compound; case; method; remark; reaction barrier referenced to the separately adsorbed reactants [eV]
reaction Rh(acac)(CO)2* + O* → Rh(CO)2* + CH3C(O)2CHC(CH3)O* on Rh(211) precovered with 7.9 O per nm²; 1.78 nm² cell, acac: acetylacetonate; r2SCAN+rVV10//rev-vdW-DF2; "the same calculation in rev-vdW-DF2 missed its lab check on clean surfaces' barriers; the surface itself rearranges; the layer rearranges into a higher form than its reference, and a lower one may exist; the barrier may be too low, as DFT didn't follow the whole path; DFT didn't follow the whole path; the slab's lower magnetic state isn't used"; 1.04